[DFT-r2SCAN] TiZr2HfO8 (P-42m): theoretical largest E_g near the Fermi energy = 3.775 eV, theoretical energy gap between occupied and unoccupied states = 3.775 eV
[DFT-r2SCAN] Na6AsPS8 (P-4): theoretical largest E_g near the Fermi energy = 2.162 eV, theoretical energy gap between occupied and unoccupied states = 2.162 eV
[DFT (LDA)] ordered AlP0.8As0.2 (R3m), neutral vacant phosphorus site (site 1 of 4), 30-atom simulation cell: theoretical largest E_g near the Fermi energy = 0.726 eV, theoretical energy gap between occupied and unoccupied states = 0.000 eV
[HSE06@PBE] ordered Ge0.5Si0.5O2 (Pc), neutral interstitial hydrogen, 24-atom simulation cell: theoretical largest E_g near the Fermi energy = 3.176 eV, theoretical energy gap between occupied and unoccupied states = 1.725 eV, total magnetization of the cell = 1 μ_B, max. atomic spin moment m_s = 0.234 μ_B